orthorhombic SnSi5 (space group Amm2); PET-MAD-S 1.6 (machine-learned potential) (remark: without LO-TO splitting); highest zone-center phonon frequency 502 cm⁻¹
rhombohedral PbSi4C5 (space group R3m); SCAN (remark: doubtful: it includes the strain energy of another functional's geometry); formation energy 0.2 eV per atom